{"compound": "a-SiO2 with a surface OH coverage of 4.1 per nm²", "system": "reaction O-H* + Ru(EtCp)2 → O-Ru(EtCp)* + EtCpH (Ru(EtCp)2 = bis(ethylcyclopentadienyl)ruthenium) at a full inhibitor layer of (3-aminopropyl)triethoxysilane (bound by APTES + H* → SiC7H18NO2* + C2H6O; 1.4 per nm²), less one molecule per cell,, 1.45 nm² supercell, gas pressure 10 Pa", "method": "transition-state theory on ωB97M-V//r2SCAN+rVV10", "remark": "not checked against measurements; one patch of a glass that a learned potential made; the slab has a lower form; with estimated vibrations", "Arrhenius activation energy of the surface reaction starting from the adsorbed state at 250 °C [eV]": 2.75, "lg(k/s⁻¹) for the reaction starting from the adsorbed state, 250 °C": -15.4, "log10 of the backward rate constant (s⁻¹) at 250 °C": 3.5, "E_A (Arrhenius) for volatile product desorption at 250 °C [eV]": 1.40, "log10(k_des/s⁻¹) of the gaseous product at 250 °C": 4.3, "log10 of the forward turnover frequency in s⁻¹ at 250 °C, neglecting the reverse reaction": -18.1}
{"compound": "Cp adsorbed on Ru(0001)", "method": "rev-vdW-DF2", "remark": "this method missed its lab check", "reaction energy of formation from gaseous CH4 and gaseous H2 [eV]": 3.56}
{"compound": "low-density amorphous structure of InGaZnO4 at 4.75 grams per cubic centimetre", "system": "O atom (bonded to 1 In, 1 Ga and 1 Zn; 2.87 Å from the defect) at an O vacancy holding one H (charge -1; as H on metal; the missing O was bonded to 2 In and 1 Ga; nearest metals Ga at 1.7 Å, In at 1.9 Å, Ga at 3.3 Å, Zn at 3.6 Å and In at 3.7 Å)", "method": "HSE06 on r2SCAN geometries", "remark": "such values missed their lab check; a learned potential made the glass; it may ionize in a larger cell; metals trap two of the electrons, and in HSE06 such forms are almost never as stable as charge +1", "¹⁷O C_Q [MHz]": 5.14}
{"compound": "hydroxylated monoclinic HfO2(-111), with 2.3 terminal OH and 2.3 bridging OH per nm²", "system": "surface O atom (bonded to 2 Hf; accepting an H bond from N; 0.7 Å below the adsorbate-free surface's top heavy atom) beside reacted Sn(NMe2)4 (turned into C8H25N4Sn (with H from the slab, on Hf and O)), coverage 0.76 per nm²", "method": "r2SCAN on r2SCAN+rVV10 geometries", "remark": "other products may be lower", "Bader charge on O in the ground state [e]": -1.25, "atoms-in-molecules (AIM) charge on O with the core vacancy present and its charge counted [e]": -0.76}